At the DFT-r2SCAN level, Bi2B8O15 (space group #4) shows an average on-site harmonic force constant for bismuth of 228 N/m, an average on-site harmonic force constant for boron of 630 N/m and an average on-site harmonic force constant for oxygen of 423 N/m.
At the r²SCAN with spin–orbit coupling level, electrons as charge carriers in cubic ZnTe shows a 900 K Seebeck coefficient when doped to 1e+18 carriers per cubic centimeter of -430 uV/K, a 900 K Seebeck coefficient when doped to 1e+19 carriers per cubic centimeter of -260 uV/K and a 900 K Seebeck coefficient when doped to 1e+20 carriers per cubic centimeter of -187 uV/K.
At the DFT-r2SCAN level, CuTi2O2(PO4)2 (space group P21/c) (at 600 K) shows a median mean free path of heat-carrying phonons of 4.9 nm, a median heat-carrier speed of 3.1 km/s and a median lifetime of the phonons responsible for heat conduction of 1.7 ps.
At the r²SCAN with spin–orbit coupling level, p-type carriers in Cs2Al2O(AsO4)2 (space group #2) (remark: The holes are so heavy that they may hop rather than move in bands, which the calculation assumes) shows a peak τ-scaled power factor σS²/τ at room temperature of 6.1 ×10¹⁰ W/(m K² s), a peak τ-scaled power factor σS²/τ at 600 K of 6.8 ×10¹⁰ W/(m K² s) and a peak τ-scaled power factor σS²/τ at 900 K of 6.9 ×10¹⁰ W/(m K² s).
According to DFT-r2SCAN, MgScGaO4 (space group #74) has a vibrational free energy at 50 K of 72 meV per atom, a vibrational free energy at 100 K of 72 meV per atom, a vibrational free energy at 200 K of 66 meV per atom, a vibrational free energy at 298 K of 53 meV per atom, a vibrational free energy at 600 K of -20 meV per atom and a vibrational free energy at 1000 K of -172 meV per atom.
According to r²SCAN and HSE06, Gd3CuSnS7 (space group #173) (remark: signs depend on the cell's orientation) has a piezoelectric constant e14 of 0.06 C m⁻², a piezoelectric constant e15 of 0.17 C m⁻², a piezoelectric constant e31 of 0.13 C m⁻² and a piezoelectric constant e33 of -1.00 C m⁻².
According to DFT-r2SCAN, LaZn3As3 (space group #62) (at 300 K) has a frequency at 50% cumulative lattice thermal conductivity of 38 cm-1 and a frequency at 90% cumulative lattice thermal conductivity of 96 cm-1.
According to DFT-r2SCAN, K2B6H6 (space group #225) has a static dielectric constant of 5.1.